DFT results

Q: What does PBEsol give for FrKAlAgCl6 (space group F-43m)?
A: The average high-frequency dielectric constant is 3.490, the onset energy of strong light absorption (abs. coeff. 10/μm) is 4.679 eV, the optical reflectivity at a wavelength of 589 nm is 11.44 %, the refractive index n (λ = 589 nm) is 2.022, the extinction coefficient κ (λ = 589 nm) is 0.004 and the refractive index n (λ = 193 nm) is 2.124.

Task: estimate the PBEsol result for Mg2Sn2P3As (space group C2) (remark: doubtful).
Answer: average high-frequency dielectric constant 10.00 and long-wavelength index of refraction (isotropic average) 3.163

Q: What does PBEsol give for CuAl3P2S2 (space group P-4m2) (remark: doubtful)?
A: The average high-frequency dielectric constant is 7.622 and the long-wavelength index of refraction (isotropic average) is 2.761.

Task: estimate the PBEsol result for Fr2TiH6 (space group P-3m1) (remark: doubtful).
Answer: average high-frequency dielectric constant 5.078 and long-wavelength index of refraction (isotropic average) 2.253

Task: estimate the SG4 result for SiO2 (space group P21/c).
Answer: average high-frequency dielectric constant 2.444 and long-wavelength index of refraction (isotropic average) 1.563
Experimentally, SiO2 (amorphous) has a refractive index of 1.46 (infrared). Experimentally, SiO2 (α-quartz, P3121) has an electronic permittivity of 2.4.

Task: estimate the AK13 result for SrTiV2O8 (space group C2/m).
Answer: average high-frequency dielectric constant 4.073 and long-wavelength index of refraction (isotropic average) 2.018

Q: What does PBEsol give for BaAgCuSe2 (space group Cmme) (remark: doubtful)?
A: The average high-frequency dielectric constant is 9.278 and the long-wavelength index of refraction (isotropic average) is 3.046.

Q: What does PBEsol give for Ag3P (space group Pm-3m) (remark: doubtful)?
A: The average high-frequency dielectric constant is 7.660 and the long-wavelength index of refraction (isotropic average) is 2.768.